DFT results

InGaZnO4 (amorphous, low density, 5.24 g/cm³), Ga atom (neighbours O at 1.84, 1.85 and 1.94 Å; H at 1.58 Å; nearest metal Ga at 3.02 Å; 1.58 Å from the defect) at an O vacancy holding one H (charge -1; as H on metal; the missing O was bonded to 2 Ga and 1 Zn; nearest metals Ga at 1.8 Å, Zn at 2.0 Å, Ga at 2.8 Å, Zn at 3.1 Å and Zn at 3.6 Å) | LAK ΔSCF on r²SCAN geometries (remark: not checked against measurements; a learned potential made the glass; it may ionize in a larger cell; metals trap two of the electrons, and in HSE06 such forms are almost never as stable as charge +1; without the cell's charged background, about 0.2 eV higher per unit of positive charge) | core-level Ga 2p binding-energy shift (relative to its element's mean in the defect-free film) 0.24 eV